We ran r2SCAN + Kubo-Greenwood on PBEsol geometries on randomly placed Zn atoms on Ru sites in Ru [P63/mmc] (6.2 per 100 lattice sites, atoms at rest, averaged over directions) and found that its residual electrical resistivity is 36.2 μΩ·cm and its residual electrical resistivity normalized by defect concentration is 5.8 μΩ cm per % of sites.
We ran LDA + Kubo-Greenwood on PBEsol geometries on randomly placed Ga atoms on Cu sites in Cu [Fm-3m, #225] (12.0 per 100 lattice sites, atoms at rest, averaged over directions) and found that its residual electrical resistivity is 8.8 μΩ·cm and its residual electrical resistivity normalized by defect concentration is 0.73 μΩ cm per % of sites.
We ran LDA + Kubo-Greenwood on PBEsol geometries on randomly placed Nb atoms on Ta sites in Ta [Im-3m, #229] (12.0 per 100 lattice sites, atoms at rest, averaged over directions) (remark: spin-orbit coupling, which is left out, would probably raise it) and found that its residual electrical resistivity is 1.5 μΩ·cm and its residual electrical resistivity normalized by defect concentration is 0.12 μΩ cm per % of sites.
When randomly placed Ti atoms on Ir sites in Ir [Fm-3m] (12.0 per 100 lattice sites, atoms at rest, averaged over directions) is calculated with r2SCAN + Kubo-Greenwood on PBEsol geometries (remark: spin-orbit coupling, which is left out, would probably raise it), the residual electrical resistivity is 39.6 μΩ·cm and the residual electrical resistivity normalized by defect concentration is 3.3 μΩ cm per % of sites.